First-principles data

## non-crystalline In–Ga–Zn oxide with [In]:[Ga]:[Zn] = 5:1:3, In atom (bonded to 4 O; to 5 O without the defect; 2.58 Å from the defect) at an O vacancy (charge +2; the missing O was bonded to 2 In and 2 Zn; nearest metals Zn at 2.4 Å, In at 2.6 Å, Zn at 2.6 Å, In at 2.7 Å and In at 3.3 Å)
r²SCAN results
remark: not checked against measurements; a learned potential made the glass; includes a lasting rearrangement of the glass; without the cell's charged background, about 0.2 eV higher per unit of positive charge; with the core hole its sign may differ
In 1s XPS binding energy shift (initial-state approximation) referenced to the mean of all In sites in the defect-free film: 0.20 eV
initial-state ΔBE(In 1s) vs. the same atom without the defect: -0.05 eV

## the reaction Zr(CH3)2* → Zr(CH3)* + CH3* on Al-terminated D023-ZrAl3(110)
optB88-vdW//rev-vdW-DF2 results
remark: this method puts whole depositions too far uphill
reaction energy relative to isolated adsorbed species, without coadsorbate interactions: 0.42 eV

## 4H-SiC, complex formed by the H interstitial and Cl on the C site, on the hexagonal site of C, net spin 0 μB at charge 0 and 1 μB at charge -1
DD-r2SCAN results
remark: depends on the cell's size
(-1/0) CTL above the VBM: 3.09 eV
(-1/0) CTL below the CBM: 0.42 eV

## bare (10-10) facet of hexagonal wurtzite ZnO, C atom (in C3H7O; bonded to 3 H and C; one of 2 alike) of the adsorbed product of the step Ti(OiPr)4 → Ti(OiPr)3* + OiPr*, coverage 0.75 per nm²
r2SCAN+rVV10 results
remark: the product may have lower forms
shortest C-H bond distance: 1.09 Å
maximum C–H bond length: 1.10 Å
internuclear distance of the carbon-carbon bond: 1.52 Å
height above the topmost non-hydrogen atom of the adsorbate-free surface: 3.1 Å

## the gas-phase dissociative ionization e⁻ + GeCl4(NH3) → GeCl4 + NH3⁺ + 2 e⁻
CCSD(T)//ωB97X-D3(BJ) results
remark: not checked against measurements
0 K thermochemical threshold energy: 10.24 eV

## reaction HF* → F* + H* on Si-terminated PtSi(011) (axes b < a < c) precovered with 5.7 F per nm², 1.58 nm² cell
harmonic transition-state theory on optB88-vdW//rev-vdW-DF2 results
remark: the same calculation in rev-vdW-DF2 missed its lab check on clean surfaces' barriers; the surface itself rearranges; counts from the reactant's rearranged layer; the top may be too high, as its layer is in a higher form than the reactant's
common logarithm of the reaction probability per surface collision from the gas phase at 300 °C, layer blocking not included: -9.4

## dissociation step Mo(NH3)(CO)5(ad) → Mo(CO)5(ad) + NH3(ad) on β-Mo2N(001) with mixed Mo/N termination
rev-vdW-DF2 results
remark: this method missed its lab check; only an estimate, as no saddle converged; further bonds break past the saddle
activation energy (Ea) relative to the adsorbed reactant state: 1.03 eV

## Si(100)-(2×1) with one OH and one H coadsorbed on each dimer in a non-alternating arrangement along the row, O atom (in C3HCoNO4; bonded to C; accepting an H bond from O; one of 3 alike) of reacted Co(CO)3(NO) (turned into C3HCoNO4 (with H from the slab, on Si)), coverage 0.85 per nm²
HSE06 ΔSCF on r2SCAN+rVV10 geometries results
remark: its lab check passed, but had no case like this; the surface is metastable, as it has a lower form; other products may be lower
O 1s BE (vs. E_vac of the adsorbate-free surface, one-point calibration to experiment): 537.49 eV

## Pd in place of one Cu atom 4.1 Å below the Cu(111) surface
rev-vdW-DF2 results
remark: this method missed its lab check on pure metals
substitution energy E_sub (Pd on the Cu site, elemental solid reference states): -0.42 eV

## clean (110) face of GaSb, reaction As(CH3)3(g) → As(CH3)2* + CH3* (dissociative adsorption; As(CH3)2 goes to the Sb atom and CH3 to the Ga atom) at two bonded surface atoms (bare Ga and bare Sb), 1.58 nm² cell
rev-vdW-DF2//r2SCAN+rVV10 results
remark: r2SCAN+rVV10 missed its lab check on barriers; a lower path may exist; one fragment hasn't reached its own site
activation energy from the adsorbed state: 2.06 eV
ETS relative to separated reactants: 1.19 eV

## amorphous In-Zn mixed oxide with a molar In-to-Zn ratio of 1:3, Zn atom (neighbours O at 1.96, 1.99 and 2.04 Å; H at 1.67 Å; nearest metal Zn at 2.83 Å; 1.67 Å from the defect) at an O vacancy holding two H (charge 0; as two H on metals; the missing O was bonded to 4 Zn; nearest metals Zn at 1.7 Å, Zn at 2.0 Å, Zn at 2.5 Å, Zn at 3.1 Å and Zn at 3.4 Å)
r2SCAN ΔSCF results
remark: not checked against measurements; a learned potential made the glass; includes a lasting rearrangement of the glass
EB(Zn 2p) − ⟨EB(Zn 2p, defect-free film)⟩: 0.46 eV

## gaseous TeCl4, name: tellurium tetrachloride
binary-encounter-Bethe (BEB) theory on G0W0 levels//ωB97X-D3(BJ) results
remark: not checked against measurements
total ionization cross section at an incident electron energy of 12 eV: 0.436 Å²
total ionization cross section at an incident electron energy of 15 eV: 2.86 Å²
total ionization cross section at an incident electron energy of 20 eV: 7.51 Å²
total ionization cross section at an incident electron energy of 30 eV: 13.5 Å²
total ionization cross section at an incident electron energy of 50 eV: 17.9 Å²
total ionization cross section at an incident electron energy of 70 eV: 18.4 Å²

## ordered Hf0.5Zr0.5O2 (P21, monoclinic), C on the Hf site, an ordered alloy
DD-RSH-CAM results
remark: a further charge may be stable; the carriers may be the host's own; a charge may not be stable
highest stable charge q: 3 e

## WSi2 (I4/mmm), Ca migration by the vacancy mechanism, on Si's site, paired with a vacancy of Si
optB86b-vdW on r2SCAN geometries results
remark: not checked against measurements; may not be converged with the cell's size
vacancy–solute binding energy, positive for attraction: 0.82 eV

## GaN(10-10), with one NH2 on each top Ga and one H on each top N, band of the rock of NH2 bonded to Ga and Hf (one mode per cell) at the reacting site after the step N-H* + HfCl4 → N-HfCl3* + HCl, 1.0 nm² cell
r2SCAN+rVV10 results
remark: not checked against measurements; the product may have lower forms
out-of-plane IR intensity per cell: 0.0 km/mol

## fluorine substituting for oxygen in amorphous gallium zinc oxide with Ga:Zn = 1:2, at an O site originally bonded to Ga at 1.85 Å, Zn at 1.97 Å, Zn at 2.02 Å, Zn at 2.12 Å
HISS results
remark: a learned potential made the glass; not checked against measurements; one site in one model
Fermi level, counted upwards from the conduction band minimum, at which the ion takes two electrons and parts into a neutral O vacancy and a distant ion (charge +1): -0.06 eV